{"compound": "Hf4ZrS9Te", "space_group": "P3m1", "method": "rVV10", "bulk modulus B [GPa]": 38}
{"compound": "I6RhTlZn", "space_group": "P312", "method": "DFT-PBEsol", "bulk modulus B [GPa]": 19}
{"compound": "NbTa2W3", "space_group": "Amm2", "method": "DFT-PBEsol", "bulk modulus B [GPa]": 256}
{"compound": "GaSbO4", "space_group": "P2/c", "method": "DFT-PBEsol", "bulk modulus B [GPa]": 195}
{"compound": "Mo3NbTa2", "space_group": "Amm2", "method": "DFT-PBEsol", "bulk modulus B [GPa]": 239}
{"compound": "2H-carborundum", "space_group": "P63mc", "system": "starting from the wurtzite structure", "method": "DFT-r2SCAN", "bulk modulus B [GPa]": 228, "measured": "SiC (phase not stated): bulk modulus 226 GPa (ceramic, ultrasonic pulse-echo)"}
{"compound": "BrI2Sc", "space_group": "Cm", "method": "BEEF-vdW", "bulk modulus B [GPa]": 6}
{"compound": "NbRhCu4", "space_group": "F-43m", "method": "MACE-MPA-0 (machine-learned potential)", "bulk modulus B [GPa]": 189}